First-principles data

AmLi₂SiO₄ in #121 / DFT-r2SCAN / NN Si–O separation: 1.64 Å / NN Li–O separation: 2.02 Å / NN Am–O separation: 2.50 Å